DFT results

| compound | space group | system | functional | remark | result |
|---|---|---|---|---|---|
| TiSiO4 | Pmmm | - | PBEsol | - | formation energy per atom -2.9 eV atom⁻¹ |
| SrPb2I2Br4 | Pm | - | DD-r2SCANH | - | calculated VBM–CBM gap 4.0 eV |
| Y3Fe2B2N3 | I4/mmm | (100) slab, thickness t = 6.8 Å | vdW-DF2 | - | calculated VBM–CBM gap 0.0 eV |
| TiTa5 | P21/m | (100) surface, 10.7 Å film | r²SCAN | - | average nearest-neighbor distance 2.726 Å; height difference between the highest and lowest nuclei in the film 9.258 Å; minimum atomic pair distance r_min 2.573 Å |
| Zr4GaSb | P4/mcc | Zn substituting for Ga, 1 in 4 | HSE06 | doubtful: it includes the strain energy of another functional's geometry | substitution energy 1.3 eV |
| skutterudite IrAs3 | - | lead-for-arsenic substitution, sublattice concentration 1/24 | SCAN+rVV10 | doubtful: it includes the strain energy of another functional's geometry | substitution energy 2.0 eV |
| MgNi6Ga8 | R-3 | neutral magnesium-on-gallium antisite (6-fold site), relative to the pure elements, supercell of 30 atoms | PBEsol | - | E_form 0.6 eV |
| YCuSe2 | P3m1 | - | HSE06 | - | calculated VBM–CBM gap 2.1 eV |